r²SCAN gives an In atom (bonded to 5 O; to 6 O without the defect; 2.52 Å from the defect) at an O vacancy (charge +2; the missing O was bonded to 2 In and 1 Zn; nearest metals In at 2.5 Å, Zn at 2.6 Å, In at 2.7 Å, Ga at 3.3 Å and Ga at 3.6 Å) in InGaZnO4 in a low-density amorphous state at 4.75 g/cm³ (remark: not checked against measurements; a learned potential made the glass; the structure isn't a minimum in HSE06; includes a lasting rearrangement of the glass; without the cell's charged background, about 0.2 eV higher per unit of positive charge; with the core hole its sign may differ) an initial-state chemical shift of the In 1s binding energy from its mean in the defect-free film of -0.13 eV and an initial-state contribution to the In 1s binding energy shift, referenced to the same atom with no defect present of 0.14 eV.